When gaseous ZnEt(NHtBu)⁺ (doublet, cation of: (tert-butylamido)(ethyl)zinc) is calculated with ωB97X-D3(BJ), the ZPVE is 5.515 eV.
We ran ωB97X-D3(BJ) on gaseous Si(OEt)⁻ (triplet, anion of: ethoxosilicon) and found that its ZPVE is 1.896 eV.